Computed values

Q: What does ωB97M-V//ωB97X-D3(BJ) give for the gas-phase ligand exchange AlH(CH3)2 + SiH(CH3)3 → AlH2(CH3) + Si(CH3)4 (remark: not checked against measurements)?
A: The activation enthalpy at 298 K (from separated reactants, singlet path) is 89.7 kJ/mol.

Q: What does LC-ωPBE-D3(BJ)/SMD//B3LYP-D4 give for the hydrolytic cleavage of the Si-O bond in aqueous Si(CH3)(OH)2-OSiH3 (a cluster representing a low-k OSG dielectric) (associative mechanism, in pure water, 4 extra water molecules treated explicitly) (remark: this method missed its lab check)?
A: The Gibbs energy barrier at 25 °C (largest rise from the reactants or any minimum reached first) is 101.3 kJ/mol and the log10 of the Eyring rate per bond in s⁻¹ (25 °C, in pure water) is -5.0.